Simulation summary

solid Co(hmds)(tmeda)(C4H14NSi2) (C4H14NSi2 has SMILES C[SiH](C)[N-][SiH](C)C) (molecular solid, space group P21, 2 formula units in the primitive cell) was studied in rev-vdW-DF2, where its density equals 1.169 g/cm³ and its length of the unique-axis lattice vector equals 14.617 Å.
Within r2SCAN meta-GGA, amorphous Ta40W35Si25 (spin-degenerate calculation) (remark: not checked against measurements; a learned potential made the glass) is found to have a density of 14.70 g/cm³ and a density of states at the Fermi level of 0.52 states/(eV atom).
Within rev-vdW-DF2, solid Ga2(tBu-dad)2H2 (disordered molecular crystal modeled as ordered, space group P21/c, 2 formula units in the primitive cell) is found to have a density of 1.359 g/cm³ and a length of the unique-axis lattice vector of 9.714 Å.
polar orthorhombic (Pca21) HfO2 with Sc on 12.5% of the cation sites and Ta on 12.5% of the cation sites (stress-free, one quasi-random Hf24Sc4Ta4O64 cell) was studied in r2SCAN+rVV10, where its density equals 9.854 g/cm³ and its effective polar phonon frequency ω_eff equals 311 cm⁻¹.
polar o-ZrO2 co-doped on the cation sublattice with Ga (12.5%) and Ta (12.5%) (zero pressure, one Zr24Ga4Ta4O64 SQS) was studied in r2SCAN+rVV10, where its density equals 6.562 g/cm³ and its effective polar phonon frequency ω_eff equals 256 cm⁻¹.
tetragonal (P42/nmc) Hf0.5Zr0.5O2 with La on 3.12% of the cation sites, Gd on 3.12% of the cation sites and compensating vacancies on 1.56% of the O sites (stress-free, one quasi-random Hf15Zr15LaGdO63 cell) was studied in r2SCAN+rVV10 (remark: the tetragonal cell is distorted, and is tetragonal only on average), where its density equals 8.192 g/cm³.
Within rev-vdW-DF2, solid Zn2(S2CNEt2)4 (2 formula units per primitive cell of the P21/c molecular crystal) is found to have a density of 1.554 g/cm³, a length of the unique-axis lattice vector of 10.660 Å and a lowest optic mode frequency at the Brillouin-zone centre of 25 cm⁻¹.
the Be(BH4)2 crystal (chain polymer in I41cd, Z(primitive) = 8) was studied in rev-vdW-DF2, where its density equals 0.665 g/cm³, its lattice constant a equals 13.402 Å, its lattice constant c equals 8.607 Å and its lowest optic mode frequency at the Brillouin-zone centre equals 62 cm⁻¹.
Within DFT (PBEsol), a random distribution of Si on the Hf sublattice of HfN (Fm-3m) (2.9 defects per 100 lattice sites, i.e. 6% of the Hf sublattice) is found to have a density of 13.6 g/cm³ and a (V − V_perfect)/V_perfect at equal number of lattice sites (uncertainty ≥ 0.5 pp) of -1.2 %.
monoclinic (P21/c) ZrO2 with Ti on 6.25% of the cation sites (clamped to the polar phase's (111) plane at -2% biaxial strain, in its own lowest orientation, one quasi-random Zr30Ti2O64 cell) was studied in r2SCAN+rVV10 (remark: the monoclinic phase is strongly distorted), where its density equals 5.792 g/cm³ and its effective polar phonon frequency ω_eff equals 318 cm⁻¹.
Within r2SCAN+rVV10, tetragonal P42/nmc ZrO2 with Zn substituting 3.12% of the cation sites and charge-compensating vacancies on 1.56% of the O sites (zero pressure, one Zr31ZnO63 SQS) is found to have a density of 6.036 g/cm³ and an effective polar phonon frequency ω_eff of 213 cm⁻¹.
Within r2SCAN+rVV10, monoclinic (P21/c) ZrO2 with Ta on 6.25% of the cation sites and N on 3.12% of the anion sites (stress-free, one quasi-random Zr30Ta2O62N2 cell) is found to have a density of 6.121 g/cm³ and an effective polar phonon frequency ω_eff of 350 cm⁻¹.
tetragonal (P42/nmc) Hf0.5Zr0.5O2 with uncompensated vacancies on 1.56% of the O sites (clamped to the polar phase's (111) plane at +2% biaxial strain, in its own lowest orientation, one quasi-random Hf16Zr16O63 cell) was studied in r2SCAN+rVV10 (remark: the tetragonal cell is distorted, and is tetragonal only on average), where its density equals 8.147 g/cm³ and its effective polar phonon frequency ω_eff equals 222 cm⁻¹.
Within DFT (PBEsol), randomly placed interstitial O atoms in NbSi2 (P6222) (3.2 per 100 lattice sites) is found to have a density of 5.67 g/cm³ and a (V − V_perfect)/V_perfect at equal number of lattice sites (uncertainty ≥ 0.5 pp) of 1.8 %.
Within r2SCAN+rVV10, wz-AlN:Ca,Ta with 4.17% Ca and 2.08% Ta as percentages of all cation sites (zero pressure, one Al45Ca2TaN48 SQS) is found to have a density of 3.476 g/cm³, an effective polar optical phonon frequency in the plane normal to c of 653 cm⁻¹ and a c-axis effective polar phonon wavenumber of 591 cm⁻¹.
m-phase Hf0.5Zr0.5O2 (P21/c) with a tin content of 6.25% of all cations (zero pressure, one Hf15Zr15Sn2O64 SQS) was studied in r2SCAN+rVV10, where its density equals 7.948 g/cm³ and its effective polar phonon frequency ω_eff equals 347 cm⁻¹.
Within DFT (PBEsol), a random distribution of Ni on the Si sublattice of NiSi (Pnma) (6.2 defects per 100 lattice sites, i.e. 12% of the Si sublattice) (remark: many defects may have changed form on relaxing; a cell changed shape, which a film might not allow; not fully relaxed) is found to have a density of 6.47 g/cm³ and a (V − V_perfect)/V_perfect at equal number of lattice sites (uncertainty ≥ 0.5 pp) of -1.8 %.
Within rev-vdW-DF2, solid Al2(C4H7O2)2(Et)4 (C4H7O2 has SMILES CC(=O)C(C)[O-]) (disordered molecular crystal modeled as ordered, space group P-1, 2 formula units in the primitive cell) is found to have a density of 1.149 g/cm³.
polar orthorhombic (Pca21) ZrO2 with Cd on 9.38% of the cation sites and compensating vacancies on 4.69% of the O sites (stress-free, one quasi-random Zr29Cd3O61 cell) was studied in r2SCAN+rVV10 (remark: the polar phase is strongly distorted), where its density equals 6.003 g/cm³ and its effective polar phonon frequency ω_eff equals 250 cm⁻¹.
Within r2SCAN+rVV10, Ga-doped monoclinic ZrO2 (P21/c) with Ga on 6.25% of cation sites and charge-compensating vacancies on 1.56% of O sites (coherent with the (001) plane of the polar phase at +2% biaxial strain, in its own most stable orientation, one SQS supercell (Zr30Ga2O63)) is found to have a density of 5.746 g/cm³ and an effective polar phonon frequency ω_eff of 345 cm⁻¹.
Within r2SCAN+rVV10, the P21/c phase of ZrO2 (in-plane lattice fixed to the polar phase's (111) plane at 0% biaxial strain, most stable orientation of this phase) (remark: the monoclinic phase is strongly distorted) is found to have a density of 5.747 g/cm³ and an effective polar phonon frequency ω_eff of 290 cm⁻¹.
polar orthorhombic (Pca21) HfO2 with Ca on 3.12% of the cation sites and compensating vacancies on 1.56% of the O sites ((111) film at -1% biaxial strain, one quasi-random Hf31CaO63 cell) was studied in r2SCAN+rVV10, where its density equals 10.378 g/cm³ and its effective polar phonon frequency ω_eff equals 315 cm⁻¹.
Within r2SCAN+rVV10, ZrO2, tetragonal, S.G. P42/nmc, cation sites 6.25% Sc and 6.25% V (zero pressure, one Zr28Sc2V2O64 SQS) is found to have a density of 5.831 g/cm³.
P42/nmc HfO2 with 6.25 cation% Si layered plane by plane into adjacent cation planes normal to the polar phase's b-axis (fully relaxed Hf30Si2O64 supercell) was studied in r2SCAN+rVV10, where its density equals 10.254 g/cm³ and its effective polar phonon frequency ω_eff equals 184 cm⁻¹.